Calculated properties

Task: estimate the DFT-r2SCAN result for the (10-10) surface of In3Se (R-3m) (4.5 Å film).
Answer: surface energy 0.37 J/m2